Computed values

Compound & Symmetry & System & Functional & Atomic volume [Å3/atom] \\
\hline
BiSeCl & Pnma & - & PET-OMAD-S+D3(BJ) (machine-learned potential) & 25.4 \\
ZrS$_2$ & P$\bar{3}$m1 & - & LDA & 21.1 \\
Ba$_2$SnPbO$_6$ & Fm$\bar{3}$m & -1.6% biaxial strain in the (110) plane & CHGNet 0.3.0 (machine-learned potential) & 15.4 \\
GeSi9 & Imm2 & - & GFN1-xTB (tight binding) & 22.2 \\